Calculated properties

r²SCAN+rVV10//rev-vdW-DF2 predicts that the reaction Al(CH3)3* → Al(CH3)2* + CH3* on Al-terminated γ-TiAl(110) precovered with 8.8 CH3 per nm² (1.37 nm² cell) (remark: the same calculation in rev-vdW-DF2 missed its lab check on clean surfaces' barriers; the layer has a lower arrangement that the search missed; the saddle has no imaginary mode on a rigid slab; the surface itself rearranges; the layer rearranges into a higher form than its reference, and a lower one may exist; the search may have missed a lower arrangement of the layer; may include a further rebuilding of the surface; the layer is metastable; the slab's lower magnetic state isn't used; it binds differently on the clean surface) has a transition-state energy relative to that on the clean surface, both referenced to the gas phase of 2.17 eV. optB88-vdW//rev-vdW-DF2 gives the reaction Mo((CH3)3CN)2Cl2* → Mo((CH3)3CN)Cl2* + (CH3)3CN* on Mo(110) precovered with 11.4 O per nm² (1.75 nm² cell) (remark: the same calculation in rev-vdW-DF2 missed its lab check on clean surfaces' barriers; the layer has a lower arrangement that the search missed; the layer rearranges into a higher form than its reference, and a lower one may exist; the clean surface was searched harder than the layer) a transition-state energy relative to that on the clean surface, both referenced to the gas phase of 3.87 eV. optB88-vdW//rev-vdW-DF2 gives the reaction Si2Cl6* → SiCl2SiCl3* + Cl* on Ni-terminated δ-Ni2Si(100) (axes b < a < c) precovered with 13.4 Si per nm² (1.05 nm² cell) (remark: the same calculation in rev-vdW-DF2 missed its lab check on clean surfaces' barriers; the saddle is mainly another motion than the bond's breaking; it binds differently on the clean surface; the clean surface's value is doubtful) a transition-state energy relative to that on the clean surface, both referenced to the gas phase of 0.59 eV. r²SCAN+rVV10//rev-vdW-DF2 predicts that the reaction SiH3N(CH3)2* → N(CH3)2* + SiH3* on Si-terminated MnP-type RhSi(011) (axes b < a < c) precovered with 10.1 F per nm² (1.58 nm² cell) (remark: the same calculation in rev-vdW-DF2 missed its lab check on clean surfaces' barriers; the layer has a lower arrangement that the search missed; the barrier may be far too high, as the path may not begin at the reactant's lowest pose; the surface itself rearranges; counts from the reactant's rearranged layer; the top may be too high, as its layer is in a higher form than the reactant's; may include a further rebuilding of the surface; only an estimate, as no saddle converged; it binds differently on the clean surface; further bonds break past the saddle) has a transition-state energy relative to that on the clean surface, both referenced to the gas phase of 0.41 eV. rev-vdW-DF2 gives RhH(CO)4* → Rh(CO)4* + H* on Rh(111) precovered with 6.0 NH/nm² (1.01 nm² cell) (remark: this method missed its lab check on clean surfaces' barriers; the layer rearranges into a higher form than its reference, and a lower one may exist; the clean surface's value is doubtful; the top lies below the separated reactants or products) a transition-state energy relative to that on the clean surface, both referenced to the gas phase of 0.70 eV. optB88-vdW//rev-vdW-DF2 gives the elementary step Al(N(CH3)2)3(ads) → Al(N(CH3)2)2(ads) + N(CH3)2(ads) on O-precovered RuAl(100) (Al termination, 16.1 O nm⁻²) (1.61 nm² cell) (remark: the same calculation in rev-vdW-DF2 missed its lab check on clean surfaces' barriers; the surface itself rearranges; counts from the reactant's rearranged layer; the top may be too high, as its layer is in a higher form than the reactant's; may include a further rebuilding of the surface; only an estimate, as no saddle converged) a transition-state energy relative to that on the clean surface, both referenced to the gas phase of 0.39 eV. RPBE//rev-vdW-DF2 predicts that the reaction Ru(cymene)(tmm)* → Ru(cymene)* + tmm* on Ru(0001) precovered with 5.0 H per nm² (1.59 nm² cell, cymene: p-cymene, tmm: trimethylenemethane) (remark: the search may have missed a lower arrangement of the layer; the clean surface's value is doubtful; DFT didn't follow the whole path; it binds differently on the clean surface) has a transition-state energy relative to that on the clean surface, both referenced to the gas phase of -0.48 eV. RPBE//rev-vdW-DF2 gives hydrogen-assisted abstraction IrF6* + H* → IrF5* + HF* on Ir(211) precovered with 5.5 H per nm² (1.09 nm² cell) (remark: only an estimate, as no saddle converged; it binds differently on the clean surface; the clean surface's value is doubtful) a transition-state energy relative to that on the clean surface, both referenced to the gas phase of 0.92 eV. optB88-vdW//rev-vdW-DF2 predicts that the reaction Ni(iPr-amd)2* → Ni(CH3CH(CH3)NC(CH3)NC(CH3)CH3)(iPr-amd)* + H* on Al/Ni-terminated NiAl(110) precovered with 21.9 Ni per nm² (1.64 nm² cell, iPr-amd: N,N'-diisopropylacetamidinate) (remark: the same calculation in rev-vdW-DF2 missed its lab check on clean surfaces' barriers; the program warned about an electronic state; the clean surface was searched harder than the layer; it binds differently on the clean surface) has a transition-state energy relative to that on the clean surface, both referenced to the gas phase of -2.45 eV. rev-vdW-DF2 gives SiH3Cl(a) → SiH3(a) + Cl(a) on Si-terminated TaSi2(10-12) predosed to a coverage of 6.5 I atoms/nm² (1.53 nm² cell) (remark: this method missed its lab check on clean surfaces' barriers; the barrier may be far too high, as the path may not begin at the reactant's lowest pose; the surface itself rearranges; the search may have missed a lower arrangement of the layer; it binds differently on the clean surface) a transition-state energy relative to that on the clean surface, both referenced to the gas phase of 2.19 eV. optB88-vdW//rev-vdW-DF2 gives WCl6* + Si* → WCl5* + SiCl* on Si-terminated tetragonal WSi2(112) with a Si precoverage of 14.5 per nm² (1.24 nm² cell) (remark: the same calculation in rev-vdW-DF2 missed its lab check on clean surfaces' barriers; the surface itself rearranges; the search may have missed a lower arrangement of the layer) a transition-state energy relative to that on the clean surface, both referenced to the gas phase of 0.31 eV. optB88-vdW//rev-vdW-DF2 gives the SiH2I2* → SiH2I* + I* step on CsCl-type RuSi(110) with Ru/Si termination and a CO precoverage of 6.2 nm⁻² (0.97 nm² cell) (remark: the same calculation in rev-vdW-DF2 missed its lab check on clean surfaces' barriers; the saddle has no imaginary mode on a rigid slab; the clean surface's value is doubtful) a transition-state energy relative to that on the clean surface, both referenced to the gas phase of 1.82 eV. optB88-vdW//rev-vdW-DF2 predicts that the reaction CH3CH(CH2)CH3* → CH3C(CH2)CH3* + H* on Al-terminated θ-CuAl2(001) precovered with 2.7 (Cp) per nm² (1.83 nm² cell) (remark: the same calculation in rev-vdW-DF2 missed its lab check on clean surfaces' barriers; the layer rearranges into a higher form than its reference, and a lower one may exist; it binds differently on the clean surface; the clean surface's cell may differ in width) has a transition-state energy relative to that on the clean surface, both referenced to the gas phase of 1.09 eV. RPBE//rev-vdW-DF2 gives the reaction Si2H6* → 2 SiH3* on Ni/Si-terminated NiSi(111) precovered with 6.9 Cl per nm² (1.16 nm² cell) (remark: the surface itself rearranges; the layer rearranges into a higher form than its reference, and a lower one may exist; only an estimate, as no saddle converged; it binds differently on the clean surface) a transition-state energy relative to that on the clean surface, both referenced to the gas phase of 1.23 eV. optB88-vdW//rev-vdW-DF2 predicts that the surface reaction SiHCl3* → SiCl3* + H* over CoSi(100) (Co/Si termination) at an iPr-amd coverage of 1.3 per nm² (1.56 nm² cell, iPr-amd: N,N'-diisopropylacetamidinate) (remark: the same calculation in rev-vdW-DF2 missed its lab check on clean surfaces' barriers; it binds differently on the clean surface; the clean surface's cell may differ in width; the clean surface's value is doubtful) has a transition-state energy relative to that on the clean surface, both referenced to the gas phase of 0.95 eV. rev-vdW-DF2 predicts that the reaction Mo((CH3)3CN)2(N(CH3)2)2* + H* → Mo((CH3)3CN)2(N(CH3)2)* + HN(CH3)2* on Si-terminated tetragonal MoSi2(112) precovered with 4.8 H per nm² (1.65 nm² cell) (remark: this method missed its lab check on clean surfaces' barriers; the surface itself rearranges; the clean surface's cell may differ in width) has a transition-state energy relative to that on the clean surface, both referenced to the gas phase of -0.08 eV. rev-vdW-DF2 predicts that SiH3Cl* dissociation to SiH3* + Cl* on the (111) face of Si-terminated CoSi2 carrying 1.3 ⁱPr-amd per nm² (1.49 nm² cell, iPr-amd: N,N'-diisopropylacetamidinate) (remark: this method missed its lab check on clean surfaces' barriers; the clean surface's cell may differ in width; it binds differently on the clean surface) has a transition-state energy relative to that on the clean surface, both referenced to the gas phase of 0.00 eV. optB88-vdW//rev-vdW-DF2 gives the reaction SiH2I2* → SiHI2* + H* on Si-terminated IrSi(011) (axes b < a < c) precovered with 4.4 PF3 per nm² (1.57 nm² cell) (remark: the same calculation in rev-vdW-DF2 missed its lab check on clean surfaces' barriers; the barrier may be too low, as DFT didn't follow the whole path; it binds differently on the clean surface) a transition-state energy relative to that on the clean surface, both referenced to the gas phase of 1.66 eV. RPBE//rev-vdW-DF2 predicts that RhCl3* decomposition to RhCl2* + Cl* over Al/Rh-terminated RhAl(110) with 15.8 atoms/nm² of predeposited rhodium (1.01 nm² cell) (remark: the surface itself rearranges; the clean surface's value is doubtful) has a transition-state energy relative to that on the clean surface, both referenced to the gas phase of -0.41 eV. optB88-vdW//rev-vdW-DF2 gives the reaction Pt(CH2CHCH2)2* → Pt(CH2CHCH2)(CH2CHCH)* + H* on Si-terminated PtSi(011) (axes b < a < c) precovered with 3.8 N(CH3)2 per nm² (1.58 nm² cell) (remark: the same calculation in rev-vdW-DF2 missed its lab check on clean surfaces' barriers; it binds differently on the clean surface) a transition-state energy relative to that on the clean surface, both referenced to the gas phase of 2.45 eV.